Relaxed structures from a DFT study of CH3CH(CH3)OH adsorbed on Ir(111) precovered with 7.8 CO per nm²

They can include metastable forms and reference structures, such as a clean host or a free molecule. Learned potentials proposed many of the starting structures, and made any amorphous part.

A slab (C11H8Ir96O9), relaxed in rev-vdW-DF2 with the first 64 atoms held:
124
Lattice="10.9144 0 0 -5.4572 9.4522 0 0 0 30" pbc="T T F"
Ir 1.364 0.788 6
Ir 4.093 0.788 6
Ir 6.822 0.788 6
Ir 9.55 0.788 6
Ir 0 3.151 6
Ir 2.729 3.151 6
Ir 5.457 3.151 6
Ir 8.186 3.151 6
Ir -1.364 5.514 6
Ir 1.364 5.514 6
Ir 4.093 5.514 6
Ir 6.822 5.514 6
Ir -2.729 7.877 6
Ir 0 7.877 6
Ir 2.729 7.877 6
Ir 5.457 7.877 6
Ir 0 0 8.228
Ir 2.729 0 8.228
Ir 5.457 0 8.228
Ir 8.186 0 8.228
Ir -1.364 2.363 8.228
Ir 1.364 2.363 8.228
Ir 4.093 2.363 8.228
Ir 6.822 2.363 8.228
Ir -2.729 4.726 8.228
Ir 0 4.726 8.228
Ir 2.729 4.726 8.228
Ir 5.457 4.726 8.228
Ir -4.093 7.089 8.228
Ir -1.364 7.089 8.228
Ir 1.364 7.089 8.228
Ir 4.093 7.089 8.228
Ir 0 1.575 10.456
Ir 2.729 1.575 10.456
Ir 5.457 1.575 10.456
Ir 8.186 1.575 10.456
Ir -1.364 3.938 10.456
Ir 1.364 3.938 10.456
Ir 4.093 3.938 10.456
Ir 6.822 3.938 10.456
Ir -2.729 6.301 10.456
Ir 0 6.301 10.456
Ir 2.729 6.301 10.456
Ir 5.457 6.301 10.456
Ir -4.093 8.665 10.456
Ir -1.364 8.665 10.456
Ir 1.364 8.665 10.456
Ir 4.093 8.665 10.456
Ir 1.364 0.788 12.684
Ir 4.093 0.788 12.684
Ir 6.822 0.788 12.684
Ir 9.55 0.788 12.684
Ir 0 3.151 12.684
Ir 2.729 3.151 12.684
Ir 5.457 3.151 12.684
Ir 8.186 3.151 12.684
Ir -1.364 5.514 12.684
Ir 1.364 5.514 12.684
Ir 4.093 5.514 12.684
Ir 6.822 5.514 12.684
Ir -2.729 7.877 12.684
Ir 0 7.877 12.684
Ir 2.729 7.877 12.684
Ir 5.457 7.877 12.684
Ir -0.004 0.007 14.886
Ir 2.745 0.005 14.881
Ir 6.824 2.339 14.876
Ir -1.349 2.37 14.903
Ir 1.352 2.364 14.911
Ir 4.089 2.353 14.878
Ir -2.701 4.723 14.884
Ir 2.711 4.735 14.907
Ir 5.448 4.719 14.877
Ir -4.086 7.082 14.897
Ir -1.334 7.095 14.905
Ir 1.361 7.087 14.945
Ir 4.086 7.076 14.911
Ir 2.721 9.441 14.886
Ir 0.012 4.714 14.96
Ir 0.002 9.446 14.957
Ir 2.731 1.565 17.039
Ir 8.192 1.571 17.028
Ir 4.118 3.937 17.024
Ir 6.821 3.941 17.017
Ir -2.743 6.305 17.035
Ir -4.098 8.646 17.038
Ir 4.122 8.659 17.037
Ir 5.508 6.292 17.11
Ir -0.012 6.302 17.246
Ir 0.001 1.517 17.286
Ir 5.463 1.632 17.294
Ir -1.421 3.929 17.294
Ir 1.409 3.9 17.268
Ir 2.798 6.298 17.288
Ir -1.414 8.682 17.287
Ir 1.414 8.699 17.282
C -0.161 1.315 19.111
C 5.414 2.045 19.089
C 1.634 3.682 19.09
C -1.767 3.835 19.101
C -0.109 6.288 19.09
C 2.91 6.338 19.127
C -1.625 8.833 19.11
C 1.589 8.954 19.103
H 5.698 4.888 19.342
O 5.607 5.865 19.375
H -4.57 8.393 19.648
H -3.329 6.291 19.9
O 5.378 2.336 20.213
O 1.781 3.529 20.229
O -2.002 3.769 20.235
O -0.176 6.277 20.246
O 1.698 9.143 20.24
O -0.294 1.204 20.256
O 2.938 6.382 20.283
O -1.735 8.963 20.257
C 6.579 6.38 20.359
C 6.227 7.826 20.587
H 5.186 7.925 20.926
H -4.021 8.271 21.336
H 6.677 4.464 21.392
C 6.481 5.524 21.607
H 5.483 5.619 22.059
H 7.234 5.858 22.335

A slab (C11H8Ir96O9), relaxed in rev-vdW-DF2 with the first 64 atoms held:
124
Lattice="10.9144 0 0 -5.4572 9.4522 0 0 0 30" pbc="T T F"
Ir 1.364 0.788 6
Ir 4.093 0.788 6
Ir 6.822 0.788 6
Ir 9.55 0.788 6
Ir 0 3.151 6
Ir 2.729 3.151 6
Ir 5.457 3.151 6
Ir 8.186 3.151 6
Ir -1.364 5.514 6
Ir 1.364 5.514 6
Ir 4.093 5.514 6
Ir 6.822 5.514 6
Ir -2.729 7.877 6
Ir 0 7.877 6
Ir 2.729 7.877 6
Ir 5.457 7.877 6
Ir 0 0 8.228
Ir 2.729 0 8.228
Ir 5.457 0 8.228
Ir 8.186 0 8.228
Ir -1.364 2.363 8.228
Ir 1.364 2.363 8.228
Ir 4.093 2.363 8.228
Ir 6.822 2.363 8.228
Ir -2.729 4.726 8.228
Ir 0 4.726 8.228
Ir 2.729 4.726 8.228
Ir 5.457 4.726 8.228
Ir -4.093 7.089 8.228
Ir -1.364 7.089 8.228
Ir 1.364 7.089 8.228
Ir 4.093 7.089 8.228
Ir 0 1.575 10.456
Ir 2.729 1.575 10.456
Ir 5.457 1.575 10.456
Ir 8.186 1.575 10.456
Ir -1.364 3.938 10.456
Ir 1.364 3.938 10.456
Ir 4.093 3.938 10.456
Ir 6.822 3.938 10.456
Ir -2.729 6.301 10.456
Ir 0 6.301 10.456
Ir 2.729 6.301 10.456
Ir 5.457 6.301 10.456
Ir -4.093 8.665 10.456
Ir -1.364 8.665 10.456
Ir 1.364 8.665 10.456
Ir 4.093 8.665 10.456
Ir 1.364 0.788 12.684
Ir 4.093 0.788 12.684
Ir 6.822 0.788 12.684
Ir 9.55 0.788 12.684
Ir 0 3.151 12.684
Ir 2.729 3.151 12.684
Ir 5.457 3.151 12.684
Ir 8.186 3.151 12.684
Ir -1.364 5.514 12.684
Ir 1.364 5.514 12.684
Ir 4.093 5.514 12.684
Ir 6.822 5.514 12.684
Ir -2.729 7.877 12.684
Ir 0 7.877 12.684
Ir 2.729 7.877 12.684
Ir 5.457 7.877 12.684
Ir 2.753 0.009 14.907
Ir 1.381 2.356 14.904
Ir 4.107 2.361 14.944
Ir 6.802 2.369 14.909
Ir 9.547 2.355 14.892
Ir 0.009 4.731 14.884
Ir 2.745 4.721 14.88
Ir 8.175 4.727 14.881
Ir -4.087 7.077 14.885
Ir -1.345 7.093 14.907
Ir 1.354 7.089 14.907
Ir 4.094 7.071 14.876
Ir 2.704 9.446 14.888
Ir -5.445 9.451 14.883
Ir 5.462 4.722 14.957
Ir -0.004 9.44 14.96
Ir 8.22 1.564 17.038
Ir -1.344 3.917 17.036
Ir 1.357 3.928 17.032
Ir -2.719 6.29 17.03
Ir 2.742 6.294 17.035
Ir -4.102 8.668 17.027
Ir 4.113 8.679 17.023
Ir -0.025 1.574 17.108
Ir 5.494 1.57 17.244
Ir 2.688 1.573 17.269
Ir 4.068 3.974 17.274
Ir 6.891 3.951 17.293
Ir 0.013 6.232 17.278
Ir 5.47 6.364 17.309
Ir -1.391 8.619 17.281
Ir 1.433 8.638 17.288
C 2.645 1.54 19.11
C 5.593 1.558 19.086
C 3.896 4.208 19.099
C 7.14 4.155 19.105
C 0.061 5.874 19.087
C 5.488 6.813 19.096
C -1.582 8.354 19.099
C 1.704 8.419 19.098
O -0.044 1.479 19.378
H -0.184 0.54 19.617
H -1.057 3.216 19.723
H 8.245 1.364 19.837
O 5.652 1.545 20.243
O 7.297 4.332 20.241
O 3.79 4.378 20.24
O 0.095 5.63 20.219
O 5.498 7.137 20.211
O -1.702 8.162 20.235
O 1.873 8.244 20.231
O 2.686 1.507 20.265
C -0.809 2.325 20.326
C 8.854 1.585 20.727
H 9.104 0.632 21.224
H 0.98 3.235 21.164
H 8.248 2.182 21.42
C 0.08 2.702 21.493
H 0.384 1.808 22.058
H -0.482 3.365 22.166

A slab (C11H8Ir96O9), relaxed in rev-vdW-DF2 with the first 64 atoms held:
124
Lattice="10.9144 0 0 -5.4572 9.4522 0 0 0 30" pbc="T T F"
Ir 1.364 0.788 6
Ir 4.093 0.788 6
Ir 6.822 0.788 6
Ir 9.55 0.788 6
Ir 0 3.151 6
Ir 2.729 3.151 6
Ir 5.457 3.151 6
Ir 8.186 3.151 6
Ir -1.364 5.514 6
Ir 1.364 5.514 6
Ir 4.093 5.514 6
Ir 6.822 5.514 6
Ir -2.729 7.877 6
Ir 0 7.877 6
Ir 2.729 7.877 6
Ir 5.457 7.877 6
Ir 0 0 8.228
Ir 2.729 0 8.228
Ir 5.457 0 8.228
Ir 8.186 0 8.228
Ir -1.364 2.363 8.228
Ir 1.364 2.363 8.228
Ir 4.093 2.363 8.228
Ir 6.822 2.363 8.228
Ir -2.729 4.726 8.228
Ir 0 4.726 8.228
Ir 2.729 4.726 8.228
Ir 5.457 4.726 8.228
Ir -4.093 7.089 8.228
Ir -1.364 7.089 8.228
Ir 1.364 7.089 8.228
Ir 4.093 7.089 8.228
Ir 0 1.575 10.456
Ir 2.729 1.575 10.456
Ir 5.457 1.575 10.456
Ir 8.186 1.575 10.456
Ir -1.364 3.938 10.456
Ir 1.364 3.938 10.456
Ir 4.093 3.938 10.456
Ir 6.822 3.938 10.456
Ir -2.729 6.301 10.456
Ir 0 6.301 10.456
Ir 2.729 6.301 10.456
Ir 5.457 6.301 10.456
Ir -4.093 8.665 10.456
Ir -1.364 8.665 10.456
Ir 1.364 8.665 10.456
Ir 4.093 8.665 10.456
Ir 1.364 0.788 12.684
Ir 4.093 0.788 12.684
Ir 6.822 0.788 12.684
Ir 9.55 0.788 12.684
Ir 0 3.151 12.684
Ir 2.729 3.151 12.684
Ir 5.457 3.151 12.684
Ir 8.186 3.151 12.684
Ir -1.364 5.514 12.684
Ir 1.364 5.514 12.684
Ir 4.093 5.514 12.684
Ir 6.822 5.514 12.684
Ir -2.729 7.877 12.684
Ir 0 7.877 12.684
Ir 2.729 7.877 12.684
Ir 5.457 7.877 12.684
Ir 0.01 -0.001 14.863
Ir 2.76 0.012 14.897
Ir 8.163 0.004 14.882
Ir 1.383 2.368 14.877
Ir 6.808 2.37 14.913
Ir 9.537 2.371 14.884
Ir -2.712 4.711 14.925
Ir -0.001 4.722 14.894
Ir 2.729 4.719 14.882
Ir 5.457 4.71 14.94
Ir -4.074 7.066 14.896
Ir -1.34 7.082 14.916
Ir 1.351 7.097 14.905
Ir 4.096 7.069 14.886
Ir 4.098 2.356 14.95
Ir -0.003 9.444 14.95
Ir -0.007 1.529 17.027
Ir 8.216 1.553 17.037
Ir 1.368 3.929 17.022
Ir -2.731 6.305 17.05
Ir 2.753 6.312 17.033
Ir -4.11 8.66 17.023
Ir 4.126 8.675 17.029
Ir 5.461 6.363 17.127
Ir 5.478 1.577 17.24
Ir 2.665 1.573 17.294
Ir -1.329 3.877 17.288
Ir 4.061 3.979 17.288
Ir 6.848 3.968 17.277
Ir 0.027 6.262 17.259
Ir -1.391 8.629 17.273
Ir 1.441 8.658 17.288
C 2.302 1.558 19.101
C 5.439 1.599 19.087
C -1.102 3.442 19.071
C 6.958 4.073 19.113
C 3.793 4.203 19.088
C 0.243 6.044 19.081
C -1.502 8.46 19.101
C 1.677 8.645 19.113
O 5.509 6.585 19.436
H -4.143 8.176 19.534
H 4.475 9.085 19.66
H 4.665 6.307 19.844
O 2.06 1.544 20.235
O 5.383 1.616 20.243
O -0.958 3.134 20.179
O 3.618 4.395 20.223
O 0.399 5.894 20.219
C 6.048 7.709 20.23
O 7.042 4.118 20.267
O -1.552 8.352 20.254
O 1.807 8.637 20.265
C 4.953 8.692 20.574
H 10.829 0.095 21.125
H -3.351 6.459 21.163
H 4.182 8.222 21.204
C 6.757 7.146 21.447
H -3.723 7.97 22.03
H 6.045 6.604 22.089

A slab (C11H8Ir96O9), relaxed in rev-vdW-DF2 with the first 64 atoms held:
124
Lattice="10.9144 0 0 -5.4572 9.4522 0 0 0 30" pbc="T T F"
Ir 1.364 0.788 6
Ir 4.093 0.788 6
Ir 6.822 0.788 6
Ir 9.55 0.788 6
Ir 0 3.151 6
Ir 2.729 3.151 6
Ir 5.457 3.151 6
Ir 8.186 3.151 6
Ir -1.364 5.514 6
Ir 1.364 5.514 6
Ir 4.093 5.514 6
Ir 6.822 5.514 6
Ir -2.729 7.877 6
Ir 0 7.877 6
Ir 2.729 7.877 6
Ir 5.457 7.877 6
Ir 0 0 8.228
Ir 2.729 0 8.228
Ir 5.457 0 8.228
Ir 8.186 0 8.228
Ir -1.364 2.363 8.228
Ir 1.364 2.363 8.228
Ir 4.093 2.363 8.228
Ir 6.822 2.363 8.228
Ir -2.729 4.726 8.228
Ir 0 4.726 8.228
Ir 2.729 4.726 8.228
Ir 5.457 4.726 8.228
Ir -4.093 7.089 8.228
Ir -1.364 7.089 8.228
Ir 1.364 7.089 8.228
Ir 4.093 7.089 8.228
Ir 0 1.575 10.456
Ir 2.729 1.575 10.456
Ir 5.457 1.575 10.456
Ir 8.186 1.575 10.456
Ir -1.364 3.938 10.456
Ir 1.364 3.938 10.456
Ir 4.093 3.938 10.456
Ir 6.822 3.938 10.456
Ir -2.729 6.301 10.456
Ir 0 6.301 10.456
Ir 2.729 6.301 10.456
Ir 5.457 6.301 10.456
Ir -4.093 8.665 10.456
Ir -1.364 8.665 10.456
Ir 1.364 8.665 10.456
Ir 4.093 8.665 10.456
Ir 1.364 0.788 12.684
Ir 4.093 0.788 12.684
Ir 6.822 0.788 12.684
Ir 9.55 0.788 12.684
Ir 0 3.151 12.684
Ir 2.729 3.151 12.684
Ir 5.457 3.151 12.684
Ir 8.186 3.151 12.684
Ir -1.364 5.514 12.684
Ir 1.364 5.514 12.684
Ir 4.093 5.514 12.684
Ir 6.822 5.514 12.684
Ir -2.729 7.877 12.684
Ir 0 7.877 12.684
Ir 2.729 7.877 12.684
Ir 5.457 7.877 12.684
Ir -0.002 0.017 14.885
Ir 2.742 0.006 14.88
Ir 5.457 0.005 14.93
Ir 8.18 0.001 14.89
Ir 6.837 2.345 14.898
Ir -1.35 2.362 14.947
Ir 1.357 2.372 14.901
Ir 4.09 2.358 14.874
Ir -2.7 4.71 14.888
Ir 2.716 4.746 14.916
Ir 5.459 4.712 14.884
Ir -4.084 7.082 14.899
Ir -1.346 7.088 14.901
Ir 1.356 7.084 14.907
Ir 4.097 7.081 14.902
Ir 0.015 4.716 14.957
Ir 2.738 1.57 17.028
Ir 4.122 3.944 17.033
Ir 6.816 3.948 17.032
Ir -2.749 6.301 17.038
Ir -4.097 8.639 17.04
Ir 4.126 8.648 17.033
Ir 1.376 8.66 17.046
Ir 5.501 6.29 17.11
Ir 0.043 1.52 17.285
Ir 8.181 1.52 17.275
Ir 5.439 1.603 17.288
Ir -1.404 3.946 17.265
Ir 1.423 3.924 17.265
Ir -0.003 6.323 17.268
Ir 2.782 6.335 17.282
Ir -1.399 8.68 17.285
C 8.111 1.164 19.087
C 0.182 1.398 19.118
C 5.288 1.989 19.083
C -1.616 3.93 19.098
C 1.758 3.868 19.083
C -0.046 6.389 19.109
C 2.877 6.695 19.092
C -1.61 8.824 19.108
H 5.544 4.903 19.341
O 5.527 5.885 19.373
H -4.604 8.365 19.709
H -3.377 6.237 19.822
O 8.064 0.912 20.216
O 5.19 2.266 20.207
O -1.756 3.903 20.248
O 1.991 3.853 20.218
O 2.907 6.958 20.219
O 0.262 1.347 20.272
C 6.557 6.329 20.335
O -0.083 6.418 20.266
O -1.734 8.949 20.253
C 6.254 7.773 20.637
H 5.246 7.882 21.06
H 6.672 4.365 21.27
H -3.925 8.182 21.342
C 6.498 5.417 21.543
H 5.52 5.501 22.04
H 7.283 5.706 22.256

A slab (C8Ir96O8), relaxed in rev-vdW-DF2 with the first 64 atoms held:
112
Lattice="10.9144 0 0 -5.4572 9.4522 0 0 0 30" pbc="T T F"
Ir 1.364 0.788 6
Ir 4.093 0.788 6
Ir 6.822 0.788 6
Ir 9.55 0.788 6
Ir 0 3.151 6
Ir 2.729 3.151 6
Ir 5.457 3.151 6
Ir 8.186 3.151 6
Ir -1.364 5.514 6
Ir 1.364 5.514 6
Ir 4.093 5.514 6
Ir 6.822 5.514 6
Ir -2.729 7.877 6
Ir 0 7.877 6
Ir 2.729 7.877 6
Ir 5.457 7.877 6
Ir 0 0 8.228
Ir 2.729 0 8.228
Ir 5.457 0 8.228
Ir 8.186 0 8.228
Ir -1.364 2.363 8.228
Ir 1.364 2.363 8.228
Ir 4.093 2.363 8.228
Ir 6.822 2.363 8.228
Ir -2.729 4.726 8.228
Ir 0 4.726 8.228
Ir 2.729 4.726 8.228
Ir 5.457 4.726 8.228
Ir -4.093 7.089 8.228
Ir -1.364 7.089 8.228
Ir 1.364 7.089 8.228
Ir 4.093 7.089 8.228
Ir 0 1.575 10.456
Ir 2.729 1.575 10.456
Ir 5.457 1.575 10.456
Ir 8.186 1.575 10.456
Ir -1.364 3.938 10.456
Ir 1.364 3.938 10.456
Ir 4.093 3.938 10.456
Ir 6.822 3.938 10.456
Ir -2.729 6.301 10.456
Ir 0 6.301 10.456
Ir 2.729 6.301 10.456
Ir 5.457 6.301 10.456
Ir -4.093 8.665 10.456
Ir -1.364 8.665 10.456
Ir 1.364 8.665 10.456
Ir 4.093 8.665 10.456
Ir 1.364 0.788 12.684
Ir 4.093 0.788 12.684
Ir 6.822 0.788 12.684
Ir 9.55 0.788 12.684
Ir 0 3.151 12.684
Ir 2.729 3.151 12.684
Ir 5.457 3.151 12.684
Ir 8.186 3.151 12.684
Ir -1.364 5.514 12.684
Ir 1.364 5.514 12.684
Ir 4.093 5.514 12.684
Ir 6.822 5.514 12.684
Ir -2.729 7.877 12.684
Ir 0 7.877 12.684
Ir 2.729 7.877 12.684
Ir 5.457 7.877 12.684
Ir -0.002 0.007 14.884
Ir 2.747 0.008 14.883
Ir 6.824 2.344 14.89
Ir -1.348 2.366 14.913
Ir 1.353 2.363 14.913
Ir 4.089 2.352 14.885
Ir -2.698 4.719 14.891
Ir 2.71 4.731 14.906
Ir 5.449 4.715 14.868
Ir -4.076 7.088 14.881
Ir -1.332 7.091 14.913
Ir 4.072 7.084 14.882
Ir 2.719 9.444 14.889
Ir 0.013 4.714 14.96
Ir 1.365 7.082 14.954
Ir 0.002 9.443 14.958
Ir 2.735 1.565 17.039
Ir 8.192 1.569 17.036
Ir 4.131 3.945 17.03
Ir 6.809 3.962 17.034
Ir -2.761 6.302 17.043
Ir 5.501 6.295 17.037
Ir -4.1 8.628 17.035
Ir 4.125 8.651 17.029
Ir -0.01 6.298 17.243
Ir 0.006 1.507 17.29
Ir 5.465 1.631 17.291
Ir -1.421 3.925 17.294
Ir 1.408 3.899 17.266
Ir 2.816 6.297 17.291
Ir -1.416 8.676 17.291
Ir 1.414 8.693 17.281
C -0.042 1.158 19.106
C 5.406 1.973 19.109
C 1.62 3.692 19.093
C -1.725 3.811 19.114
C -0.022 6.282 19.094
C 3.178 6.283 19.105
C -1.728 8.758 19.112
C 1.605 8.878 19.111
O -0.08 0.916 20.236
O 5.36 2.196 20.242
O 1.752 3.55 20.233
O -0.012 6.27 20.249
O 3.422 6.281 20.235
O -1.927 8.832 20.249
O -1.924 3.722 20.25
O 1.726 9.007 20.253
